Calculated properties

Task: estimate the harmonic transition-state theory on r2SCAN+rVV10//rev-vdW-DF2 result for Ru(CH₂C(CH)CH₂)(CO)₃* → Ru(CO)₃* + CH₂C(CH)CH₂* on Ru(10-11) (remark: the same calculation in rev-vdW-DF2 missed its lab check on barriers; only an estimate, as no saddle converged).
Answer: log10 of the forward rate constant in s⁻¹ (200 °C) 8.4, log10 of the forward rate constant in s⁻¹ (300 °C) 9.1 and log10 of the forward rate constant in s⁻¹ (400 °C) 9.7

Q: What does harmonic transition-state theory on r2SCAN+rVV10//rev-vdW-DF2 give for the reaction Mo(CH3)Cl* → MoCl* + CH3* on Mo(321) (remark: the same calculation in rev-vdW-DF2 missed its lab check on barriers)?
A: The log10 of the forward rate constant in s⁻¹ (200 °C) is 10.9, the log10 of the forward rate constant in s⁻¹ (300 °C) is 11.2, the log10 of the forward rate constant in s⁻¹ (400 °C) is 11.5 and the log10 of the backward rate constant in s⁻¹ (300 °C, per site at unit coverages) is 6.8.

Q: What does harmonic transition-state theory on RPBE//rev-vdW-DF2 give for the reaction Rh(CH2CHCH2)* → Rh(CH2CHCH)* + H* on Rh(111)?
A: The log10 of the forward rate constant in s⁻¹ (200 °C) is 2.2, the log10 of the forward rate constant in s⁻¹ (300 °C) is 3.9, the log10 of the forward rate constant in s⁻¹ (400 °C) is 5.1 and the log10 of the backward rate constant in s⁻¹ (300 °C, per site at unit coverages) is 6.5.

Task: estimate the harmonic transition-state theory on r2SCAN+rVV10//rev-vdW-DF2 result for the loss of one H atom from adsorbed CH₃CHCHC to the Ir(111) surface, leaving CH₂CHCHC* and H* (remark: the same calculation in rev-vdW-DF2 missed its lab check on barriers).
Answer: log10 of the forward rate constant in s⁻¹ (200 °C) 7.4, log10 of the forward rate constant in s⁻¹ (300 °C) 8.3, log10 of the forward rate constant in s⁻¹ (400 °C) 9.0 and log10 of the backward rate constant in s⁻¹ (300 °C, per site at unit coverages) 5.1

Task: estimate the harmonic transition-state theory on RPBE//rev-vdW-DF2 result for the reaction WH(Cp)* → WH* + (Cp)* on W(110).
Answer: log10 of the forward rate constant in s⁻¹ (200 °C) 1.2, log10 of the forward rate constant in s⁻¹ (300 °C) 3.1, log10 of the forward rate constant in s⁻¹ (400 °C) 4.4 and log10 of the backward rate constant in s⁻¹ (300 °C, per site at unit coverages) 10.7

Task: estimate the harmonic transition-state theory on r2SCAN+rVV10//rev-vdW-DF2 result for Ti(NH₂)F₄(ads) → Ti(NH)F₄(ads) + H(ads) on TiN(100) with mixed N/Ti termination (remark: the same calculation in rev-vdW-DF2 missed its lab check on barriers).
Answer: log10 of the forward rate constant in s⁻¹ (200 °C) 0.2, log10 of the forward rate constant in s⁻¹ (300 °C) 2.4, log10 of the forward rate constant in s⁻¹ (400 °C) 3.9 and log10 of the backward rate constant in s⁻¹ (300 °C, per site at unit coverages) 6.7

Task: estimate the harmonic transition-state theory on RPBE//rev-vdW-DF2 result for the reaction Ru(cyclo[CCHCHCHCH])* → Ru* + cyclo[CCHCHCHCH]* on Ru/Si-terminated CsCl-type RuSi(110) (remark: no saddle, and the path may rise further).
Answer: log10 of the forward rate constant in s⁻¹ (200 °C) -4.8, log10 of the forward rate constant in s⁻¹ (300 °C) -1.6, log10 of the forward rate constant in s⁻¹ (400 °C) 0.7 and log10 of the backward rate constant in s⁻¹ (300 °C, per site at unit coverages) 9.6